{"formula": "CuSiB6", "sg": "Cmce", "case": "(110) surface", "xc": "r2SCAN", "γ_surf [J/m²]": 2.25}
{"formula": "ScHf6N8", "sg": "Fm-3m, no. 225", "xc": "r²SCAN+rVV10", "E_f [eV/atom]": -2.00}
{"formula": "Ba4Zr4Al14Te", "sg": "P-3m1, no. 164", "xc": "r2SCAN", "total magnetic moment per atom [μB per atom]": 0.00}
{"formula": "Y2CI2", "sg": "P-3c1, no. 165", "xc": "rev-vdW-DF2", "E_f [eV/atom]": -1.07}
{"formula": "BaGeO3", "sg": "P2_1, no. 4", "xc": "r2SCAN", "theoretical density [g/cc]": 4.85, "formation energy ΔEcp relative to the most competing phases [meV atom⁻¹]": 20, "atomisation energy per atom [eV/atom]": 5.37, "measured": "BaGeO3 (hexagonal): density 4.73 g/cm³"}
{"formula": "Se2S", "sg": "C2, no. 5", "case": "(110) surface", "xc": "r²SCAN+rVV10", "γ_surf [J/m²]": 0.18}
{"formula": "Cs2Ta(O2)ClF4", "sg": "Cmc2_1, no. 36", "xc": "r²SCAN+rVV10", "E_f [eV/atom]": -2.77}
{"formula": "Tm3Ni6Al2", "sg": "Im-3m, no. 229", "xc": "r2SCAN", "remark": "4f levels left out", "calculated VBM–CBM gap [eV]": 0.00}
{"formula": "LiCa3AlAs2Se2", "sg": "P2/m, no. 10", "xc": "r2SCAN", "optical dielectric constant calculated with r2SCAN": 6.50}
{"formula": "Zn5InTe6", "sg": "R3m, no. 160", "xc": "r2SCAN", "E_f [eV/atom]": -0.52}
{"formula": "Na7CuMo4O16", "sg": "P2/m, no. 10", "xc": "HSE06", "calculated band gap with SOC [eV]": 2.95}
{"formula": "KLiPt3Zn2Al3", "sg": "P4/nmm", "xc": "r²SCAN+rVV10", "E_f [eV/atom]": -0.65}